Calculated properties

indium(III) phosphide in F-43m, under uniaxial strain perpendicular to (100), in-plane lattice parameters fixed by r2SCAN => longitudinal modulus (at small strain) 98.0 GPa
Ge in Fd-3m, in uniaxial strain normal to (110), lateral lattice held by r2SCAN => longitudinal modulus (at small strain) 151 GPa
Al in Fm-3m, in uniaxial strain normal to (110), lateral lattice held by r2SCAN => longitudinal modulus (at small strain) 154 GPa